[DD-PBE0 on HSE06 geometries] β-Si3N4 in P6_3/m, V_{N}-P_{Si} associate, charge +1, spin 1/2, on the N site with 3 Si at a mean 1.74 Å, about C1 symmetry, nucleus: N with 3 Si at 1.72 to 1.74 Å, 4.48 Å from the atom with the most spin (remark: this charge is never the stable one): ¹⁴N Fermi contact hyperfine constant = 14.0 MHz, ¹⁴N anisotropic hyperfine constant b (A∥ = a + 2b) = 3.24 MHz, ¹⁴N NQCC = -2.14 MHz, spin density integrated over the atom's Voronoi cell = 0.062 electrons
[r2SCAN on HSE06 geometries] GaN, V_{N}-P_{N} associate, charge 0, spin 1/2, about Cs symmetry, nucleus: N with 4 Ga at 1.93 to 1.97 Å, 4.69 Å from the atom with the most spin (remark: in a test radical the isotropic part was over 25% off the all-electron value): ¹⁴N Fermi contact hyperfine constant = 31.5 MHz, ¹⁴N anisotropic hyperfine constant b (A∥ = a + 2b) = 3.79 MHz